{"formula": "baddeleyite-type hafnium oxide", "case": "Sc_Hf-V_O, charge 0, spin 1/2, on the O site with 3 Hf at a mean 2.08 Å, about C1 symmetry, nucleus: O with 3 Hf at 2.04 to 2.16 Å, 3.73 Å from the atom with the most spin", "xc": "HSE06", "¹⁷O principal hyperfine coupling constant (smallest in magnitude) [MHz]": -6.30, "¹⁷O principal hyperfine coupling constant (middle by magnitude) [MHz]": -6.72, "¹⁷O A-tensor eigenvalue of largest magnitude [MHz]": -10.7, "core correction A1c to the ¹⁷O Fermi-contact hyperfine coupling [MHz]": 0.73}
{"formula": "hafnon (hafnium silicate)", "case": "B_Si-F_O, charge -1, spin 1/2, about Cs symmetry, nucleus: O with 1 Si at 1.65 Å and 2 Hf at 2.10 to 2.11 Å, 2.66 Å from the atom with the most spin", "xc": "HSE06", "remark": "this charge is never the stable one", "¹⁷O principal hyperfine coupling constant (smallest in magnitude) [MHz]": -57.4, "¹⁷O principal hyperfine coupling constant (middle by magnitude) [MHz]": -57.7, "¹⁷O A-tensor eigenvalue of largest magnitude [MHz]": -79.1, "core correction A1c to the ¹⁷O Fermi-contact hyperfine coupling [MHz]": 4.50}
{"formula": "alpha-alumina", "case": "C_Al-Ga_Al, charge 0, spin 1/2, about C1 symmetry, nucleus: O with 1 C at 1.38 Å, 2 Al at 1.95 to 2.15 Å and 1 Ga at 2.23 Å, 1.38 Å from the atom with the most spin", "xc": "HSE06", "remark": "this charge is never the stable one", "¹⁷O principal hyperfine coupling constant (smallest in magnitude) [MHz]": 0.50, "¹⁷O principal hyperfine coupling constant (middle by magnitude) [MHz]": -2.28, "¹⁷O A-tensor eigenvalue of largest magnitude [MHz]": -41.9, "core correction A1c to the ¹⁷O Fermi-contact hyperfine coupling [MHz]": 8.19}
{"formula": "monoclinic zirconia", "case": "Sc_Zr-V_O, charge +2, spin 1/2, on the O site with 3 Zr at a mean 2.09 Å, about C1 symmetry, nucleus: O with 2 Zr at 2.05 to 2.18 Å and 1 Sc at 2.11 Å, 2.51 Å from the atom with the most spin", "xc": "HSE06", "¹⁷O principal hyperfine coupling constant (smallest in magnitude) [MHz]": -3.94, "¹⁷O principal hyperfine coupling constant (middle by magnitude) [MHz]": -4.58, "¹⁷O A-tensor eigenvalue of largest magnitude [MHz]": -63.5, "core correction A1c to the ¹⁷O Fermi-contact hyperfine coupling [MHz]": 16.8}
{"formula": "rutile titanium dioxide", "sg": "P42/mnm", "case": "Tc_Ti, charge -2, spin 3/2, about Cs symmetry, nucleus: O with 2 Ti at 1.87 to 2.01 Å and 1 Tc at 1.97 Å, 1.97 Å from the atom with the most spin", "xc": "HSE06", "remark": "this charge is never the stable one", "¹⁷O principal hyperfine coupling constant (smallest in magnitude) [MHz]": 3.73, "¹⁷O principal hyperfine coupling constant (middle by magnitude) [MHz]": 4.41, "¹⁷O A-tensor eigenvalue of largest magnitude [MHz]": 5.75, "core correction A1c to the ¹⁷O Fermi-contact hyperfine coupling [MHz]": 0.81}
{"formula": "β-gallium oxide", "sg": "C2/m", "case": "F_O-Mg_Ga, charge +1, spin 1/2, on the O site with 3 Ga at a mean 1.91 Å and the Ga site with 6 O at a mean 2.00 Å, about C1 symmetry, nucleus: O with 2 Ga at 1.82 Å and 1 Mg at 1.96 Å, 2.84 Å from the atom with the most spin", "xc": "HSE06", "¹⁷O principal hyperfine coupling constant (smallest in magnitude) [MHz]": -0.24, "¹⁷O principal hyperfine coupling constant (middle by magnitude) [MHz]": -0.39, "¹⁷O A-tensor eigenvalue of largest magnitude [MHz]": -17.2, "core correction A1c to the ¹⁷O Fermi-contact hyperfine coupling [MHz]": 4.47}
{"formula": "MgO", "sg": "Fm-3m", "case": "Li on Mg's site next to Na on Mg's site, charge 0, spin 1, about C2v symmetry, nucleus: O with 4 Mg at 2.03 to 2.15 Å and 1 Na at 2.27 Å, with the most spin, mean of 2 alike", "xc": "HSE06", "remark": "HSE06, which gave the structure, may spread the hole too far", "¹⁷O principal hyperfine coupling constant (smallest in magnitude) [MHz]": 37.4, "¹⁷O principal hyperfine coupling constant (middle by magnitude) [MHz]": 37.5, "¹⁷O A-tensor eigenvalue of largest magnitude [MHz]": -126, "core correction A1c to the ¹⁷O Fermi-contact hyperfine coupling [MHz]": 45.6}